{"formula": "quartz-type germanium dioxide", "case": "Pt substituting for Ge (Pt(Ge))", "xc": "r2SCAN meta-GGA", "remark": "this charge state isn't settled", "Bader charge of the Pt atom in charge state +2 [e]": 1.43, "Bader charge of the Pt atom in charge state +1 [e]": 1.70}
{"formula": "cubic BAs", "sg": "F-43m", "case": "interstitial Pt", "xc": "r2SCAN meta-GGA", "Bader charge of the Pt atom in charge state +2 [e]": -0.56, "Bader charge of the Pt atom in charge state +1 [e]": -0.53, "Bader charge of the Pt atom in charge state 0 [e]": -0.59}